DFT results

| formula | space group | case | method | remark | result | experimental value |
|---|---|---|---|---|---|---|
| NiSi | Pmmn | (110)-oriented surface | r2SCAN meta-GGA | on (110), O next to Si, H to Ni | dissociation barrier of adsorbed H2O (r2SCAN) 0.69 eV; DFT-r2SCAN reaction barrier for H2O dissociation starting from the free molecule and clean surface 0.50 eV; r2SCAN final-state (FS) energy of H2O split into neighbouring adsorbates -0.35 eV; energy of the H2O dissociation transition state with the r2SCAN functional 0.505 eV | - |
| SiO2 | I-42d | - | r²SCAN+rVV10 | - | calculated E_gap 6.57 eV | SiO2 (α-quartz, P3121): band gap = 8.9 eV |
| NaGeTaO5 | C2/c | neutral O vacancy | HSE06 hybrid DFT | - | total magnetic moment change ΔM upon vacancy formation 0.00 μ_B | - |
| BeCaO2 | P212121 | - | HSE06 hybrid DFT | - | calculated E_gap 7.14 eV | - |
| GaCa3As3 | Pnma | - | r2SCAN meta-GGA | - | formation enthalpy -1.20 eV/atom | - |
| orthorhombic GeS | Pnma | Au on Ge's site | a hydrogen-like model (on r²SCAN+rVV10's band mass) | a hydrogen-like estimate | E_A − E_V 0.05 eV; ionisation energy of the defect's deepest level with respect to the closer band edge 0.05 eV | - |
| Al4CoEr2Ge2 | I4/mmm | (001)-oriented surface | r2SCAN meta-GGA | - | adsorption energy of OH calculated with the r²SCAN functional -1.89 eV; Cl adsorption energy (r2SCAN) -2.61 eV; r²SCAN adsorption energy difference ΔE_Cl − ΔE_OH -0.716 eV | - |
| MgRh2S4 | Fd-3m | - | r2SCAN meta-GGA | - | density ρ 4.60 g/cm³; energy above the convex hull of competing phases 33 meV/atom; cohesive energy (E_coh) 4.38 eV/atom | - |
| Co6GeSi | P4/mmm | dilute Hg solute | r2SCAN meta-GGA | - | Hg-induced volume change per dopant atom 11.3 Å^3 | - |
| otavite (CdCO3) | R-3c | - | an optimally tuned hybrid with spin-orbit coupling | - | calculated E_gap 6.32 eV | - |
| KTb2CuS4 | Cmcm | (130) surface | r2SCAN meta-GGA | 4f levels left out | ionization potential 4.46 eV | - |
| KP | P212121 | - | r2SCAN meta-GGA | - | magnetic moment per atom 0.00 μB per atom | - |
| Sn2Sc2O7 | Pmmn | - | r²SCAN+rVV10 | - | modulus of rigidity (G) 83 GPa; Young's modulus of elasticity 218 GPa | - |
| BeCa2N2 | I4/mmm | - | r2SCAN meta-GGA | - | volume 14.4 Å3/atom | - |
| AlInO3 | P63/mmc | - | r2SCAN meta-GGA | - | volume 10.9 Å3/atom | - |
| Zr3Hf | P6/mmm | - | r2SCAN meta-GGA | - | magnetic moment per atom 0.00 μB per atom | - |
| Hf2Zn3Al | R-3m | - | r2SCAN meta-GGA | - | density ρ 9.84 g/cm³; energy above the convex hull of competing phases 3 meV/atom; cohesive energy (E_coh) 3.81 eV/atom; electronic density of states at the Fermi level N(E_F) 0.51 per eV per atom | - |
| Si2S | Cmcm | (010)-oriented surface | r²SCAN+rVV10 | - | ionization potential 5.31 eV | - |
| Al2SiTe | Pna21 | - | r2SCAN meta-GGA | - | density ρ 3.30 g/cm³; energy above the convex hull of competing phases 43 meV/atom; cohesive energy (E_coh) 3.72 eV/atom | - |
| double perovskite PtNiLa2O6 | - | (11-3)-oriented surface | r2SCAN meta-GGA | - | specific surface energy 1.47 J m⁻² | - |
| Ru5Si3 | Pbam | (041)-oriented surface | DFT (PBEsol) | - | specific surface energy 2.36 J m⁻² | - |
| CoZr3Si3 | C2/m | - | r2SCAN meta-GGA | - | volume 16.5 Å3/atom | - |
| GaZn3La | I4mm | - | r2SCAN meta-GGA | - | calculated E_gap 0.00 eV | - |
| Zn2BaP2 | Pnma | - | r2SCAN meta-GGA | - | modulus of rigidity (G) 42 GPa; Young's modulus of elasticity 104 GPa | - |
| Mo4Y2O15 | P21/c | - | the study of doping limits (r²SCAN, against HSE06's band edges) | - | n-type Fermi-level limit below E_C 0.45 eV; p-type pinning energy relative to the VBM 1.96 eV | - |
| FeSi4P4 | P1 | temperature: 300 | r2SCAN meta-GGA | - | highest principal lattice thermal conductivity (LTC) at 300 K from an r2SCAN phonon BTE calculation 48.70 W/mK; isotopically pure average lattice thermal conductivity at 300 K (r2SCAN, BTE) 44.88 W/mK; four-phonon scattering fraction for heat-carrying modes at 300 K from the Boltzmann transport equation with r2SCAN 2.6 %; MFP below which phonons contribute 50% of κ_lat at 300 K (r²SCAN, BTE) 153.3 nm; r2SCAN phonon thermal conductivity in the a direction at 300 K from Boltzmann transport theory 45.38 W/mK; b-axis lattice thermal conductivity at 300 K from the Boltzmann transport equation with r2SCAN 44.15 W/mK | - |
| PdCuSe2 | C2/m | - | r²SCAN+rVV10 | - | density ρ 6.99 g/cm³; energy above the convex hull of competing phases 102 meV/atom; cohesive energy (E_coh) 3.68 eV/atom; electronic density of states at the Fermi level N(E_F) 0.25 per eV per atom | - |
| AlNb3C | Cmcm | Cl in an interstitial position | r2SCAN meta-GGA | - | M_tot(host cell + one Cl atom) − M_tot(host cell) 0.00 μ_B | - |
| Zr4CN3 | Cmmm | - | r2SCAN meta-GGA | 99% if the elements aren't told apart | area fraction of the dominant facet family in the Wulff shape 65.4 % | - |
| GaAl4Sb5 | R3m | - | HSE06 hybrid DFT | - | calculated smallest direct gap 1.33 eV; calculated E_g (with SOC) 1.12 eV | Al0.8Ga0.2Sb (alloy, F-43m): band gap = 1.49 eV (300 K, cast ingot, p-type 8.6e17 to 2.8e18 cm-3, optical) |
| Sr3Sc2O6 | I4/mmm | (001) surface | r²SCAN+rVV10 | about 0.5 eV more on a face of like energy | CBM depth below vacuum (semi-local functional) 1.70 eV; semilocal ionisation potential IP = E_vac − E_V 4.67 eV | - |
| PdMgSm2O6 | P21/c | substitutional C impurity at the O site | r²SCAN, against HSE06's band edges | 4f levels left out | defect donor level below the conduction band edge 1.54 eV; E_A − E_V 2.71 eV; ionisation energy of the defect's deepest level with respect to the closer band edge 1.54 eV | - |